Simulation summary

A (112̄0) slab of Zn₂InSb₂ in P3̄m1, #164 (d_slab = 4.3 Å) was studied in HSEsol+SOC (remark: doubtful), where its E_vac − EF equals 4.77 eV.
A (110) slab of Nb₂VAu in P4/mmm, #123 (d_slab = 4.6 Å) was studied in r2SCAN, where its E_vac − EF equals 4.22 eV.
Within r2SCAN, a (111) slab of Mg₆Ga₂N in Fm3̄m, #225 (d_slab = 9.9 Å) is found to have an E_vac − EF of 3.78 eV.
Within PBEsol, a (110) slab of Y₄AgAl₃ in P4/mmm, #123 (d_slab = 12.6 Å) is found to have an E_vac − EF of 3.53 eV.
A (110)-oriented slab of MgNbCo₂ (thickness ≈ 11 Å, In substituted for the outermost Mg) was studied in HSEsol (remark: doubtful), where its E_vac − EF equals 4.50 eV.
Within TASK, a (110) slab of full-Heusler TiRu₂Ge (d_slab = 8.5 Å) is found to have an E_vac − EF of 3.89 eV.
Within PBEsol, a (110) slab of Ba₅Mg in P4/mmm, #123 (d_slab = 6.1 Å) is found to have an E_vac − EF of 2.42 eV.
The (101) surface of CaCu4Zn2 in I4/mmm (3.9 Å film) was studied in PBEsol, where its E_vac − EF equals 4.38 eV.
Within HSE06, a (101̄0) slab of YNi₂CuGa₄ in R3̄m, #166 (d_slab = 5.8 Å) (remark: doubtful: the cells may differ in a second way, such as a distortion that only some of them made, so their differences needn't come from the stated change) is found to have an E_vac − EF of 4.01 eV.
Within PBEsol, a (010) slab of La₂NiSn₄ in Amm2, #38 (d_slab = 6.8 Å) is found to have an E_vac − EF of 3.81 eV.
A (100) slab of TbNi₂P₂ in I4/mmm, #139 (d_slab = 7.7 Å) was studied in PBEsol, where its E_vac − EF equals 3.92 eV.
Within r2SCAN+SOC, a (001) slab of tetragonal Cs₂AgF₄ (d_slab = 14.4 Å) is found to have an E_vac − EF of 4.30 eV.
Within WC, a (100) slab of SrGaN in P4/nmm, #129 (d_slab = 7.5 Å) is found to have an E_vac − EF of 2.26 eV.
The (11-20) surface of RuCo2PtAl4 in R-3m (10.3 Å film) was studied in HSE06, where its E_vac − EF equals 4.84 eV.
Within HISS, a (010) slab of HfNb₂TiO₈ in Imm2, #44 (d_slab = 10.1 Å) (remark: doubtful: a label or description may not fit the structure that was computed) is found to have an E_vac − EF of 4.41 eV.
Within HSE06, a (110)-oriented slab of TiRh₂Al₃ (slab thickness of about 8 Å, indexed in the ordered cell, Al atoms nearest the surface replaced with Cu) is found to have an E_vac − EF of 4.26 eV.
A (100) slab of Pt₂GeBi in Pbcm, #57 (d_slab = 7.8 Å) was studied in rev-vdW-DF2, where its E_vac − EF equals 4.33 eV.
Within PBEsol, a (110) slab of MgAuSb in F4̄3m, #216 (d_slab = 11.4 Å) is found to have an E_vac − EF of 4.23 eV.
A (112̄0) slab of BeHfSi in P6₃/mmc, #194 (d_slab = 5.5 Å) was studied in r2SCAN, where its E_vac − EF equals 4.36 eV.
A (111) slab of Ti₃Te in Pm3̄m, #221 (d_slab = 9.4 Å) was studied in LDA, where its E_vac − EF equals 3.67 eV.
Within PBEsol, a (111) slab of CuSn₂ in Fm3̄m, #225 (d_slab = 7.4 Å) is found to have an E_vac − EF of 4.13 eV.
A (110) slab of MgZrIrIn in F4̄3m, #216 (d_slab = 4.6 Å) was studied in SCAN+rVV10, where its E_vac − EF equals 3.92 eV.
The (010) surface of Y2PtGa2 in C2/m (8.5 Å film) was studied in r2SCAN (remark: doubtful: the cells may differ in a second way, such as a distortion that only some of them made, so their differences needn't come from the stated change), where its E_vac − EF equals 3.79 eV.
A (101̄0) slab of TiCu₃Al₂ in P6₃/mmc, #194 (d_slab = 10.6 Å) was studied in r2SCAN, where its E_vac − EF equals 4.41 eV.
A (101̄0) slab of Mg₃Ir₂PtIn₃ in P6̄2m, #189 (d_slab = 19.7 Å) was studied in r2SCAN+SOC, where its E_vac − EF equals 4.14 eV.
A two-dimensional structure of Ni₅SnSe₂ in I4/mmm, #139 (number of layers: 1) was studied in r2SCAN, where its E_vac − EF equals 4.85 eV.
Within PBEsol, neutral V_S (site 4 of 6) in a sheet of TiSnS₃Se (periodic cell with 36 atoms) (remark: doubtful) is found to have an E_vac − EF of 5.44 eV.
Within r2SCAN, a (112̄0) slab of MgSc₂Pd₄Sn in R3̄m, #166 (d_slab = 4.6 Å) is found to have an E_vac − EF of 3.77 eV.
A (101̄0) slab of ZrCuAl in P6̄2m, #189 (d_slab = 22.7 Å) was studied in PBEsol, where its E_vac − EF equals 3.65 eV.
A sheet of TaNi2Te3 in P21/m (2 layers) was studied in rVV10, where its E_vac − EF equals 4.65 eV.
Within optB88-vdW, the (110) surface of Ti2WAl in P4/mmm (6.8 Å film) is found to have an E_vac − EF of 4.83 eV.
Within GAM, a (0001) slab of Ti₆Al₂O in P3̄m1, #164 (d_slab = 13.9 Å) is found to have an E_vac − EF of 4.38 eV.